According to r2SCAN, B₂NiTi₂ in P4/mbm has an energy of formation of -0.78 eV/atom.

According to SevenNet-0 (machine-learned potential), Br₃CsIn in Fm3̄m has an energy of formation of -1.35 eV/atom.

According to PET-OMAD-S (machine-learned potential), HfMoN₂Zr in R3m has an energy of formation of -1.30 eV/atom.

At the PBEsol level, Al₅NP₄ in R3m shows an energy of formation of -0.55 eV/atom.

According to rev-vdW-DF2, BiIn₄Ni in P4/mmm (remark: doubtful: it includes the strain energy of another functional's geometry) has an energy of formation of -0.01 eV/atom.

As measured, CdP2Si (I-42d) has a formation enthalpy of -108.8 kJ/mol. According to LDA, chalcopyrite CdP₂Si (remark: doubtful: it includes the strain energy of another functional's geometry) has an energy of formation of -0.20 eV/atom.

At the PET-MAD-S 1.6 (machine-learned potential) level, Pt₂SrZn₃ in P6/mmm shows an energy of formation of -0.68 eV/atom.

At the RPA@r2SCAN level, KSnAs in P3m1 shows an energy of formation of -0.46 eV/atom.

According to PET-OMAD-S (machine-learned potential), NbScV₄ in F4̄3m has an energy of formation of 0.09 eV/atom.

At the PET-OMat-S (machine-learned potential) level, ordered PbS₀.₂₅Se₀.₅Te₀.₂₅ in Cmmm shows an energy of formation of -0.51 eV/atom.

At the r2SCAN level, PtGaSi in P4/nmm shows an energy of formation of -0.57 eV/atom.

According to HSE06, CrRh in Pmma has an energy of formation of 0.51 eV/atom.